Within PBEsol, Be2SnPbP4 (I-4) is found to have an atomic volume of 20.0 Å³ per atom.
Y<sub>4</sub>SbS<sub>3</sub> (#65) was studied in MACE-MPA-0 (machine-learned potential), where its G<sub>VRH</sub> equals 44.08 GPa, its E<sub>VRH</sub> equals 111.2 GPa, its Poisson's ratio (Voigt–Reuss–Hill average) equals 0.261, its speed of sound (longitudinal, polycrystalline) equals 5.175 km s⁻¹, its aggregate shear-wave velocity V<sub>S</sub> equals 2.941 km s⁻¹ and its θ<sub>D</sub>^el equals 340.5 K.
Within r2SCAN, WHfSi<sub>2</sub> (#11) is found to have an atomic volume of 15.5 Å³ per atom.
Within PBEsol, Rb2ZnF6 (Fm-3m) is found to have a G<sub>VRH</sub> of 6.42 GPa, an E<sub>VRH</sub> of 17.28 GPa, an elastic modulus C<sub>11</sub> of 26.65 GPa, an elastic modulus C<sub>12</sub> of 14.76 GPa, an elastic modulus C<sub>44</sub> of 6.76 GPa and a Poisson's ratio (Voigt–Reuss–Hill average) of 0.346.